Q: What does r2SCAN meta-GGA give for RaSrLuBiO6 (No. 7)?
A: The Lu 5d orbital occupancy per atom is 1.3, the centre of gravity of the occupied Lu 5d states with respect to the top of the valence band is -2.31 eV, the Lu 4f orbital occupancy per atom is 14, the centre of gravity of the occupied Lu 4f states with respect to the top of the valence band is -1.57 eV, the Bi 6s orbital occupancy per atom is 1.0 and the centre of gravity of the occupied Bi 6s states with respect to the top of the valence band is -8.45 eV.

Task: estimate the r2SCAN+rVV10 shifted to the HSE06 gap result for Tl3Tb2YS6 (No. 12).
Answer: long-wavelength refractive index 2.59, electronic contribution to the dielectric constant 6.70, real refractive index (589 nm) 2.77, zero-frequency electronic birefringence Δn(0) 0.077, birefringence value (Δn) at λ = 589 nm 0.097 and optical absorption edge at 1 μm⁻¹ (direct transitions only) 3.19 eV

Task: estimate the r2SCAN meta-GGA result for Hf4W2Al3C3 (C2/c).
Answer: nearest-neighbour W–C distance 2.12 angstrom, nearest-neighbour Hf–C distance 2.25 angstrom and dNN(Al–Al) 2.74 angstrom

Task: estimate the r2SCAN meta-GGA result for Na2CuPS4 (No. 82).
Answer: ab-plane hole mass 4.3 m0 and effective hole mass along the crystallographic c axis 3.0 m0

Q: What does r2SCAN+U give for Tl2FeIrO6 (No. 148)?
A: The atomic volume is 12 Å³ per atom.

Q: What does r2SCAN shifted to the HSE06 gap give for Mg2NbNi3Sb3 (Cc)?
A: The calculated absorption onset relative to the band gap is 0.44 eV, the optical absorption edge at 10 μm⁻¹ (direct transitions only) is 1.22 eV, the coefficient of direct absorption for 589 nm light is 46 per μm and the maximum theoretical PV efficiency for a 0.5-micrometer-thick absorber (direct absorption only) is 17.3 %.

Q: What does r2SCAN meta-GGA give for K2Tc3S6 (No. 15)?
A: The K 3p orbital occupancy per atom is 6.0, the centre of gravity of the occupied K 3p states with respect to the top of the valence band is -13.83 eV, the Tc 4d orbital occupancy per atom is 5.7, the centre of gravity of the occupied Tc 4d states with respect to the top of the valence band is -3.28 eV, the S 3p orbital occupancy per atom is 4.6 and the centre of gravity of the occupied S 3p states with respect to the top of the valence band is -3.10 eV.

Q: What does r2SCAN meta-GGA give for TiAu2Zn (No. 123)?
A: The size of the spin moment per titanium atom with spin-orbit interaction included is 0.81 Bohr magnetons and the net spin magnetisation including spin-orbit coupling is 1.05 μB per formula unit.

Q: What does r2SCAN meta-GGA give for Hf3Zr3MnTe2 (No. 189)?
A: The orbital-resolved DOS at EF for Hf 5d (eV⁻¹ per Hf atom) is 0.58, the orbital-resolved DOS at EF for Zr 4d (eV⁻¹ per Zr atom) is 0.73, the orbital-resolved DOS at EF for Mn 3d (eV⁻¹ per Mn atom) is 0.51, the orbital-resolved DOS at EF for Te 5s (eV⁻¹ per Te atom) is 0.009 and the orbital-resolved DOS at EF for Te 5p (eV⁻¹ per Te atom) is 0.047.

Task: estimate the r2SCAN meta-GGA result for FeCo4Ge (C2/m).
Answer: average Fe Bader charge 0.34 e, average Co Bader charge -0.06 e and average Ge Bader charge -0.09 e

Q: What does r2SCAN meta-GGA give for Mn4CoZnN2 (No. 187)?
A: The formation energy from the elements is -0.3 eV atom⁻¹.

Q: What does r2SCAN+rVV10 give for RbMg4BiSb2 (No. 123)?
A: The me* (DOS) is 0.39 m0, the conduction-band effective DOS at 300 K is 6.1e+18 cm^-3, the energy separation between the two lowest conduction bands is 1.18 eV, the hole mass is 0.63 m0, the DOS effective mass m*_DOS (holes) is 1.6 m0 and the valence band effective density of states Nv at 300 K is 5.1e+19 cm^-3.

Task: estimate the HSE06 hybrid DFT result for MoFeSi (No. 216).
Answer: calculated Eg^dir 0.97 eV, calculated Eg^SOC 0.29 eV and calculated direct band gap with SOC 0.95 eV

Task: estimate the r2SCAN meta-GGA result for TiNi3Zn2 (No. 164) (remark: metallic, and in good metals electrons carry most of the heat).
Answer: B/G 3.16, longitudinal acoustic velocity 5.49 km s⁻¹, shear wave velocity 2.59 km s⁻¹, average sound velocity 2.92 km s⁻¹, Debye temperature (ΘD) 378 K and minimal lattice thermal conductivity (k_min) 1.1 W/(m·K)

Task: estimate the r2SCAN meta-GGA result for AgIn4F12 (No. 139).
Answer: formation energy from the elements -2.5 eV atom⁻¹

Task: estimate the r2SCAN+rVV10 result for Tl2CdSe4 (No. 82).
Answer: atomic volume 29 Å³ per atom